DFT results

When F on O's site next to interstitial H in HfZrO4 (Pc) (on the O site with 1 Hf + 2 Zr neighbours at a mean 2.11 Å, net spin 1 μB at charge -1 and 0 μB at charge -2) is calculated with DFT-HSE06 (remark: one charge is never the lowest (negative U); one vibration describes it poorly; from an extrapolated curve; such barriers missed their lab check, and real ones can be far lower), the Marcus capture barrier (electron capture at charge -1) is 0.16 eV.
We ran transition-state theory on r²SCAN+rVV10 on the reaction WCl5 → WCl4* + Cl* (dissociative adsorption) on clean TiN(100) (1.16 nm² cell) (remark: this method missed its lab check on barriers; its electronic state is in doubt) and found that its log10 of the rate constant of crossing the barrier in s⁻¹ (from the adsorbed state, 100 °C) is 0.3, its log10 of the rate constant of crossing the barrier in s⁻¹ (from the adsorbed state, 200 °C) is 2.9, its log10 of the rate constant of crossing the barrier in s⁻¹ (from the adsorbed state, 300 °C) is 4.6 and its log10 of the rate constant of crossing the barrier in s⁻¹ (from the adsorbed state, 400 °C) is 5.9.
We ran HISS on an O vacancy near the interface of amorphous SiO2 on β-Ga2O3(-201) (5.1 Å into the amorphous SiO2 from interface 1, total charge +1, reaction: Si-H-Si → Si-Si + H on a nearby anion) (remark: one path at one site in one model; not checked against measurements) and found that its forward barrier is 2.67 eV.
When the gas-phase abstraction Cu(iPr-amd) + O → Cu(CH3CH(CH3)NC(CH2)NCH(CH3)CH3) + OH (iPr-amd: N,N'-diisopropylacetamidinate) is calculated with PW6B95-D3(BJ)//ωB97X-D3(BJ) (remark: the same calculation in ωB97M-V missed its lab check on activation energies; the saddle lies below the separated products), the activation enthalpy at 298 K (from separated reactants, triplet path) is -130.0 kJ/mol.
When Mo((CH3)3CN)2(N(CH3)2)2* → Mo((CH3)3CN)2(CH3NCH2)(N(CH3)2)* + H* on Mo(110) with 4.6 CN/nm² preadsorbed (1.75 nm² cell) is calculated with harmonic transition-state theory on rev-vdW-DF2 (remark: this method missed its lab check on clean surfaces' barriers; the surface itself rearranges; the layer rearranges into a higher form than its reference, and a lower one may exist), the log10 of the forward rate constant in s⁻¹ (200 °C) is 8.5, the log10 of the forward rate constant in s⁻¹ (300 °C) is 9.4, the log10 of the forward rate constant in s⁻¹ (400 °C) is 10.0 and the log10 of the reaction probability per collision from the gas (300 °C, if the layer doesn't block it) is 0.0.
We ran r²SCAN+rVV10 on the etch step (*Si)(*SiH)2Si• + ClF3(g) → (*Si)(*SiH)2SiF + ClF2(g) (the dangling bond taking F from ClF3) on Si(110), with one H on each top Si atom (1.25 nm² cell) (remark: a structure isn't fully relaxed; other bonds change too) and found that its zero-point correction to the reaction energy (from the separated reactants to the separated products) is -0.03 eV.
We ran rev-vdW-DF2 on the band of the symmetric C-H stretch of CH3 bonded to Si (2 modes per cell) at the reacting site after the step SiMe3* → SiMe2* + Me* (earlier: SiMe3(NMe2) dissociates at its bond to NMe2) on uncovered (111) face of iridium (1.0 nm² cell) (remark: the product may have lower forms) and found that its mean length of the stretching bonds is 1.105 Å.
When the reaction Ru(chd)(CO)2* → Ru(chd)(CO)* + CO* on Al/Ru-terminated RuAl(110) (chd: 1,3-cyclohexadiene) is calculated with optB88-vdW//rev-vdW-DF2 (remark: the same calculation in rev-vdW-DF2 missed its lab check; no saddle was found on the path), the energy of the proposed path's top above the adsorbed reactant is 0.18 eV.
We ran r²SCAN with half a core hole on an O atom (neighbours Ga at 1.99 Å (which has 4 O), In at 2.16 Å (5 O), In at 2.20 Å (5 O), In at 2.28 Å (4 O); 3.99 Å from the defect) at an O vacancy (charge 0; the missing O was bonded to 3 In; nearest metals In at 1.7 Å, In at 2.0 Å, In at 2.2 Å, In at 3.2 Å and In at 3.3 Å) in a-In-Ga-O (cation ratio In:Ga = 2:1) (1 eV broadening, energy scale calibrated to ZnO's measured peak) (remark: such values missed their lab check; a learned potential made the glass) and found that its onset of the O K-edge absorption (where the cross-section reaches 0.25 Mb) is 531.44 eV, its centroid of the O K-edge absorption (over 528 to 548 eV) is 538.27 eV, its peak energy of the O K-edge absorption (1st of 2 peaks) is 535.7 eV and its peak energy of the O K-edge absorption (2nd of 2 peaks) is 540.2 eV.
We ran DFT-r2SCAN on a pair made of a fluorine interstitial defect and phosphorus replacing nitrogen (F_i–P_N) in gallium nitride (net spin 0 μB at charge +1 and 1 μB at charge 0) (remark: one charge is never the lowest (negative U); from an extrapolated curve; such values missed their lab check) and found that its relaxation energy (charge 0, from the geometry of charge +1) is 2.12 eV.
We ran r²SCAN with HSE06 band edges on Ta on Zn's site in MgZn7Se8 (F-43m) (an ordered alloy, on the 4b site with 4 Se neighbours at a mean 2.47 Å) (remark: a further charge may be stable) and found that its highest stable charge is 3 e and its lowest stable charge is 0.00 e.
When Na on Mg's site next to Ti on Mg's site in MgO (Fm-3m) (charge 0, spin 1/2, about Cs symmetry, nucleus: Ti with 6 O at 1.98 to 2.12 Å, part of the defect and with the most spin) is calculated with r²SCAN on HSE06 geometries (remark: not checked against measurements), the quadrupole coupling eQVzz/h of ⁴⁷Ti is 32.6 MHz.
We ran DFT-r2SCAN on fcc Al Σ11 (332)[1-10] symmetric tilt grain boundary containing Mg solute (substituting on the most open Al site, one solute atom per 1.12 nm²) (remark: this method missed its lab check) and found that its segregation energy from a substitutional site in bulk Al (negative if bound) is -0.25 eV.
We ran RPBE ΔSCF on r²SCAN+rVV10 geometries on a Cl atom (in Cl5W; bonded to W; Cl-W 2.37 Å) of reacted WCl6 (split into Cl5W (on Co and Si) and Cl (on Si)) on clean Si-Co-Si trilayer-terminated CoSi2(111) (coverage 0.91 per nm²) (remark: its lab check passed, but had no case like this; other products may be lower; a charge-transfer final state, so the main line may lie higher) and found that its core-level Cl 2p3/2 binding energy (from the Fermi level, calibrated to one measured line) is 197.39 eV.
We ran PBEsol ΔSCF on r²SCAN+rVV10 geometries on a C atom (in C5H14NSi; bonded to 3 H and Si; one of 3 alike) of reacted SiMe3(NMe2) (split into C5H14NSi (on Ti) and H (on Ti)) on uncovered (0001) face of titanium (coverage 0.84 per nm²) (remark: not checked against measurements; other products may be lower; the hole is probably overscreened in this small cell; a charge-transfer final state, so the main line may lie higher) and found that its core-level C 1s binding-energy shift (relative to C bonded to 3 H and Si in gaseous SiMe3(NMe2), after adding the adsorbate-free surface's work function) is -0.01 eV.
We ran DFT-r2SCAN on an In atom (with a share of the trapped electrons; neighbours O at 2.09, 2.15, 2.21 and 2.34 Å; nearest metal Zn at 2.93 Å; 2.01 Å from the defect) at an O vacancy (charge 0; the missing O was bonded to 4 In; nearest metals In at 2.0 Å, In at 2.0 Å, In at 2.5 Å, In at 2.6 Å and In at 3.3 Å) in a-In-Zn-O (cation ratio In:Zn = 2:1) (remark: a learned potential made the glass; it may ionize in a larger cell; includes a lasting rearrangement of the glass) and found that its gain of s electrons in the atom's sphere (relative to the same atom without the defect) is 0.16.
We ran DD-r²SCAN on Ru on Cd's site in zinc-blende CdTe (F-43m) (net spin 0 μB at charge +2 and 1 μB at charge +1) (remark: such values missed their lab check) and found that its emission width at 0 K (electron capture at charge +2) is 0.12 eV.
When a single Pb adatom on a MoTe2 monolayer is calculated with transition-state theory on HSE06//r²SCAN+rVV10 (remark: the same calculation in r2SCAN+rVV10 missed its lab check on barriers; the prefactor is assumed, and may be tenfold off; only a scale, as the barrier is under 3 kT), the rate per path of hopping in the easiest direction (100 °C) is 4.3e+11 s⁻¹, the rate per path of hopping in the easiest direction (250 °C) is 1.4e+12 s⁻¹ and the rate per path of hopping in the easiest direction (400 °C) is 2.8e+12 s⁻¹.
We ran DD-PBE0 on HSE06 geometries on a pair made of a fluorine interstitial defect and molybdenum replacing indium (F_i–Mo_In) in bixbyite indium oxide (charge 0, spin 1, on the In site with 6 O at a mean 2.19 Å, about C1 symmetry, nucleus: In with 6 O at 2.13 to 2.23 Å, 3.4 Å from the atom with the most spin) (remark: the isotropic part lacks core polarization) and found that its isotropic ¹¹⁵In hyperfine coupling a is 94.1 MHz and its axial ¹¹⁵In hyperfine coupling b (A∥ = a + 2b) is 1.75 MHz.
When an O atom (bonded to 3 In; 3.31 Å from the defect) at an O vacancy holding one H (charge -1; as H on metal; the missing O was bonded to 3 Ga; nearest metals Ga at 1.5 Å, Ga at 2.1 Å, Ga at 2.4 Å, Ga at 3.7 Å and Ga at 3.8 Å) in In-Ga-Zn oxide (amorphous, 1:4:1 metal atomic ratio) is calculated with HSE06 on r²SCAN geometries (remark: such values missed their lab check; a learned potential made the glass; metals trap two of the electrons, and in HSE06 such forms are almost never as stable as charge +1), the quadrupole coupling C_Q of ¹⁷O is 5.18 MHz.
We ran DFT-r2SCAN on an additional F atom in a-Hf41Si11N48 (in one cell, at the most stable site, with nearby atoms Hf 2.08, Hf 2.17, N 2.58 Å away, without zero-point energy) (remark: not checked against measurements; a learned potential made the glass) and found that its solution energy at the most stable site (per atom, from F2 gas) is -4.97 eV.
When the first intermediate in the aqueous cleavage of the Si-Si bond of Si(OH)3-Si(OH)3 (a cluster model of silicon) by HF2⁻ (3 further explicit waters, etchant at 1 mol/L, associative path; at this point: adduct) is calculated with ωB97M-V/SMD//B3LYP-D4, the Si-Si Wiberg bond order (bond to the leaving group) is 0.79, the intrinsic atomic orbital charge on the central Si is 1.44 e, the intrinsic atomic orbital charge on the leaving Si is 1.44 e and the Si-F Wiberg bond order (new bond) is 0.36.
We ran RPBE on r²SCAN geometries on tantalum replacing tungsten (Ta_W) in tungsten carbide (P-6m2, hexagonal) (remark: not checked against measurements) and found that its solution energy (against bulk Ta and bulk W) is -0.14 eV.
When wurtzite AlN with Be on 4.17% of the cation sites and Zr on 4.17% of the cation sites (stress-free, one quasi-random Al44Be2Zr2N48 cell) is calculated with HSE06 on r²SCAN+rVV10 geometries (remark: this method missed its lab check), the theoretical band gap (counting any defect levels) is 5.05 eV.
When a pair made of magnesium replacing titanium and fluorine replacing oxygen (Mg_Ti–F_O) in anatase (titanium dioxide) (charge 0, spin 1/2, about C2v symmetry, nucleus: Mg with 5 O at 2.03 to 2.17 Å and 1 F at 2.08 Å, part of the defect, 2.17 Å from the atom with the most spin) is calculated with DD-PBE0 on HSE06 geometries (remark: this charge is never the stable one), the quadrupole coupling eQVzz/h of ²⁵Mg is 6.61 MHz and the net spin on the atom (in its Voronoi cell) is -0.001 electrons.
We ran r²SCAN with HSE06 band edges on cerium replacing silicon (Ce_Si) in alpha-silicon nitride (on the 6c site with 4 N neighbours at a mean 1.74 Å) (remark: less sure for a partly filled d or f shell; the host's gap may be too narrow; not checked against measurements) and found that its transition level above valence band (+1/0) is 1.39 eV and its transition level below conduction band (+1/0) is 4.74 eV.
When an O atom (bonded to 1 In and 3 Zn at 1.94 to 2.22 Å) in In-Ga-Zn oxide (amorphous, 5:1:6 metal atomic ratio) (defect-free, quenched sample 5) is calculated with DFT-r2SCAN (remark: such values missed their lab check; a learned potential made the glass), the quadrupole coupling C_Q of ¹⁷O is 1.32 MHz and the field-gradient asymmetry η is 0.55.
When wurtzite GaN with Li on 16.7% of the cation sites and Nb on 16.7% of the cation sites (stress-free, one quasi-random Ga32Li8Nb8N48 cell, lowest unconstrained path found for polarization reversal in 48 formula units) is calculated with r²SCAN+rVV10, the volume per cation site (at the transition state) is 24.24 Å³, the c/a ratio (at the transition state) is 1.614 and the theoretical band gap (at the transition state) is 0.77 eV.
When the reaction Ti(N(CH3)2)2Cl2* → Ti(N(CH3)2)Cl2* + N(CH3)2* on Al-terminated Al3Ti(110) precovered with 2.9 N(CH3)2 per nm² (1.4 nm² cell) is calculated with harmonic transition-state theory on rev-vdW-DF2 (remark: this method missed its lab check on clean surfaces' barriers; the layer rearranges into a higher form than its reference, and a lower one may exist; may be too fast, as any rise to the separated fragments isn't counted), the log10 of the forward rate constant in s⁻¹ (200 °C) is -0.1, the log10 of the forward rate constant in s⁻¹ (300 °C) is 2.0, the log10 of the forward rate constant in s⁻¹ (400 °C) is 3.4 and the log10 of the reaction probability per collision from the gas (300 °C, if the layer doesn't block it) is -14.4.
When the reaction Si-C + HCl → Si-Cl + H-C of one molecule with one Si-C bond in amorphous SiOCN network in which 11% of the atoms are hydrogen (simulation cell Si40O40N18C10H14) (at one 2.02 Å bond picked as typical, with the attacked Si bonded to 2 O and 2 C, and the leaving C to 4 Si at angles of 100°, 110° and 122° to the bond) is calculated with transition-state theory on r²SCAN+rVV10 (remark: not checked against measurements; the glass is a bond-switching model; other bonds change too; may be several orders of magnitude too high; the highest of 2 saddles; no tunnelling or back reaction), the log10 of the rate constant in s⁻¹ (once the molecule is beside the bond, 25 °C) is -25.3 and the log10 of the rate per bond in s⁻¹ (in equilibrium with the gas at 1 bar, 25 °C) is -26.1.
We ran rev-vdW-DF2//r²SCAN+rVV10 on the etch step (*Ge)GeH2(OH) → *GeH + GeH(OH)(g) (GeH(OH) leaving) on H/Ge(111) at a coverage of one H on every top-layer Ge atom (1.25 nm² cell) (remark: r2SCAN+rVV10 missed its lab check on barriers) and found that its activation barrier is 1.44 eV and its overall barrier (largest rise from any state to a later one, desorption included) is 1.44 eV.
When Re migration by the interstitial mechanism in Ta2AlC (P63/mmc) is calculated with optB86b-vdW on r²SCAN geometries (remark: not checked against measurements), the migration barrier (within the (001) plane) is 1.13 eV, the upper bound on the migration barrier (in all three dimensions) is 8.53 eV and the solution energy at the highest saddle (against bulk Re) is 3.36 eV.